Simulation summary

At the r2SCAN+rVV10 level, a (100)-oriented freestanding β-Ga2O3 (C2/m) film 6 cation layers thick (indexed on a 12.2 × 3.0 × 5.8 Å cell, 2×1 cell, with 2 NH3 taken up on each face per 35 Å² cell) (remark: not checked against measurements; some molecules are loosely bound and turn easily; sensitive to the arrangement of H) shows a vacuum-level difference ΔE_vac between the two sides (absolute value) of 0.00 eV and a change in ionization potential relative to the bare film (from the bulk VBM, averaged over both surfaces) of -2.14 eV.